Relaxed structures from a DFT study of a free-standing (011) film of 5 cation layers cut from polar orthorhombic (Pmn21) HfO2; indexed on a 3.4 × 5.1 × 3.8 Å cell, with 2 × (O replaced by NH) on each face per 43 Å² cell

They can include metastable forms, forms that only their symmetry keeps from distorting, and reference structures, such as a clean host or a free molecule. Many lattices were held, and may come from another functional. Learned potentials proposed many of the starting structures, and made any amorphous part.

A film (4 H, 20 Hf, 4 N and 36 O atoms), relaxed in r2SCAN+rVV10:
64
Lattice="6.8114 0 0 3.4057 6.3776 0 0 0 30.4" pbc="T T F"
H 4.515 5.502 6.994
H 6.647 0.087 7.207
N 4.004 6.016 7.707
O 8.579 4.033 8.194
N 3.562 0.132 8.388
O 5.015 3.522 8.42
O 6.899 2.021 8.95
Hf 6.812 4.426 8.952
Hf 1.782 0.922 9.12
Hf 4.946 1.464 9.212
Hf 3.371 4.449 9.226
O 3.142 2.373 9.829
O 5.131 5.557 10.128
O 9.061 6.043 10.142
O 7.225 4.055 10.948
O 5.128 1.989 11.285
O 1.485 1.422 11.449
O 3.476 4.291 11.475
Hf 3.243 2.305 12.029
Hf 8.49 5.41 11.986
Hf 4.937 5.701 12.174
O 3.444 0.141 12.262
Hf 6.764 2.481 12.285
O 6.581 0.216 12.835
O 8.51 3.575 13.083
O 5.505 3.966 13.166
O 3.643 2.123 14.1
O 5.124 6.222 14.342
O 6.833 2.227 14.39
O 8.328 5.785 14.527
Hf 6.683 0.262 15.08
Hf 5.103 3.413 15.102
Hf 8.436 3.587 15.15
Hf 3.348 0.43 15.277
O 3.445 4.494 15.36
O 6.717 4.439 15.854
O 5.089 1.565 16.091
O 1.885 1.779 16.154
O 6.853 0.079 17.254
O 3.345 0.139 17.354
O 4.961 3.868 17.504
O 8.62 3.931 17.454
Hf 5.151 1.332 18.11
Hf 6.797 4.566 18.128
Hf 1.717 1.418 18.171
O 6.807 2.425 18.358
Hf 3.393 4.7 18.383
O 3.48 2.295 18.861
O 8.448 5.883 19.101
O 5.008 5.978 19.255
O 6.753 4.328 20.292
O 5.35 1.589 20.382
O 1.606 2.067 20.423
O 3.25 4.409 20.458
Hf 3.568 2.341 20.977
Hf 8.507 5.836 21.156
Hf 5.118 5.558 21.254
Hf 6.813 2.598 21.405
N 3.347 0.369 21.786
O 6.875 0.286 21.952
O 5.029 3.569 22.115
N 8.128 4.034 22.658
H 2.168 3.754 23.149
H 7.555 4.427 23.406

A film (4 H, 20 Hf, 4 N and 36 O atoms), relaxed in r2SCAN+rVV10:
64
Lattice="6.8114 0 0 3.4057 6.3776 0 0 0 29.9" pbc="T T F"
H 8.509 3.783 7.016
H 8.448 5.401 6.977
N 8.491 4.606 7.614
O 3.491 0.606 8.239
O 6.716 0.691 8.186
O 5.149 3.819 8.211
Hf 5.088 1.845 8.919
Hf 1.681 1.389 9.087
Hf 3.408 4.877 9.093
Hf 6.773 4.897 9.117
O 3.12 2.856 9.375
O 7.055 2.821 9.603
N 5.077 5.918 9.855
O 8.533 5.866 9.965
O 5.054 2.002 10.973
O 3.462 4.541 11.247
O 6.743 4.609 11.249
O 1.744 1.648 11.318
Hf 6.803 2.616 11.934
Hf 5.1 5.802 11.949
Hf 8.517 5.625 11.999
Hf 3.411 2.611 12.055
O 6.677 0.457 12.48
O 3.539 0.421 12.588
O 5.127 3.748 12.929
O 8.497 3.755 12.858
O 6.87 2.35 14.11
O 3.355 2.366 14.122
O 5.089 6.032 14.177
O 8.546 5.834 14.354
Hf 3.412 0.424 14.932
Hf 6.817 0.464 14.954
Hf 5.12 3.496 14.962
Hf 8.513 3.573 14.993
O 6.753 4.546 15.539
O 3.475 4.501 15.589
O 5.1 1.633 15.827
O 1.719 1.646 15.889
O 6.794 0.192 17.043
O 3.436 0.187 17.054
O 8.503 3.788 17.217
O 5.135 3.68 17.334
Hf 3.416 4.652 17.874
Hf 6.815 4.672 17.899
Hf 1.712 1.353 17.956
Hf 5.112 1.395 17.966
O 3.38 2.353 18.547
O 6.85 2.314 18.586
O 5.108 5.846 18.792
O 8.529 5.851 18.819
O 3.426 4.405 19.967
O 6.807 4.395 19.966
O 5.097 1.548 20.201
O 1.73 1.505 20.255
Hf 6.821 2.53 20.813
Hf 3.411 2.573 20.821
Hf 5.12 5.636 20.9
Hf 8.518 5.626 20.904
O 6.81 0.122 21.637
O 3.421 0.076 21.667
N 5.118 3.61 21.905
N 8.52 3.621 21.894
H 5.136 3.682 22.923
H 8.501 3.698 22.91

A film (4 H, 20 Hf, 4 N and 36 O atoms), relaxed in r2SCAN+rVV10:
64
Lattice="6.8114 0 0 3.4057 6.3776 0 0 0 30.8" pbc="T T F"
H 9.169 5.759 6.991
H 8.956 4.145 7.059
N 8.91 4.997 7.611
O 5.12 4.137 8.233
O 3.717 0.93 8.345
O 6.768 0.724 8.783
Hf 7.02 5.171 8.849
O 7.34 3.124 8.888
Hf 5.346 2.255 9.022
Hf 1.882 1.575 9.304
Hf 3.613 5.115 9.389
O 3.354 3.002 9.805
N 5.451 6.015 9.997
O 8.424 5.379 10.287
O 5.551 2.491 10.984
O 1.58 1.886 11.365
O 3.715 4.882 11.592
Hf 3.569 2.77 11.926
O 3.786 0.773 12.123
Hf 5.26 6.226 12.13
Hf 8.549 5.623 12.329
O 6.632 4.715 12.383
Hf 6.851 2.729 12.601
O 6.651 0.604 12.922
O 2.012 3.632 13.124
O 4.904 2.935 13.467
O 2.018 0.225 14.169
O 8.294 5.861 14.535
O 7.069 2.539 14.723
Hf 6.892 0.398 15.073
O 3.688 4.776 15.244
Hf 8.575 3.9 15.326
Hf 5.045 3.254 15.475
O 3.121 2.378 15.557
Hf 3.323 0.379 15.727
O 6.551 4.615 16.078
O 5.326 1.293 16.266
O 1.385 0.552 16.631
O 8.716 4.218 17.333
O 4.797 3.521 17.677
O 3.564 0.171 17.878
Hf 6.769 4.424 18.199
O 6.988 2.438 18.419
Hf 5.072 1.53 18.471
O 6.43 0.002 18.678
Hf 1.549 0.927 18.671
Hf 3.241 4.383 18.874
O 3.095 2.271 19.208
O 5.229 5.267 19.435
O 8.07 4.662 19.817
O 5.196 1.772 20.513
N 1.358 1.137 20.804
O 3.455 4.15 20.996
Hf 3.196 2.037 21.411
Hf 4.927 5.577 21.496
Hf 8.274 4.898 21.779
O 6.28 4.028 21.911
O 3.447 0.051 22.018
Hf 6.6 1.98 21.951
O 9.903 6.222 22.456
O 1.688 3.015 22.568
N 4.71 2.155 23.189
H 4.665 3.007 23.741
H 4.451 1.393 23.809
